Computed values

Formula  Space group  Case  Method  Result
S2 W1  -  two-dimensional (2D) nanosheet  DFT-LDA  calculated smallest direct gap 1.996 eV
rhombohedral ordered TlAl$_{0.5}$Ga$_{0.5}$SeTe  R3m  2/2 superlattice  PBE+D3(BJ)  mass per unit volume 6.404 g/cm3; mean nearest-neighbour (NN) spacing 2.652 angstrom; lattice parameter a 4.067 angstrom; c-axis lattice parameter 99.78 angstrom; mean Ga–neighbor distance (4 nearest neighbors) 2.584 angstrom; mean Al–neighbor distance (4 nearest neighbors) 2.562 angstrom
chalcopyrite MgGeP$_2$  -  -  MACE-MPA-0 (machine-learned potential)  formation energy -0.32 eV/atom
WSe2  -  sheet, two layers, parallel, Se over Se  DFT (PBE)  conduction band minimum below the vacuum level 3.49 eV